LAK on r2SCAN geometries gives an O atom (bonded to 1 In and 2 Ga at 1.88 to 2.15 Å) in indium gallium oxide (amorphous, 1 In per 2 Ga) (defect-free, melt-quenched sample 3) (remark: such values missed their lab check; a learned potential made the glass; the sign means little, as η is near 1) a ¹⁷O C_Q of -4.76 MHz.
r2SCAN ΔSCF on r2SCAN+rVV10 geometries gives a C atom (in C4H13HfN2O; bonded to 3 H and N; one of 4 alike) of the adsorbed product of the step O-Hf(NMe2)3* + H2O → O-Hf(NMe2)2(OH)* + HNMe2 (earlier: Hf(NMe2)4 binds at O-H and loses NMe2 as HNMe2) on a-HfO<sub>2</sub> (6.7 OH/nm²) (adsorbate coverage of 0.84 per nm²) (remark: its lab check passed, but had no case like this; one small patch, and a learned potential made the glass; the product may have lower forms) a C 1s core-level binding energy (CLBE, from the surface's pre-adsorption vacuum level, aligned to one measured peak) of 290.00 eV.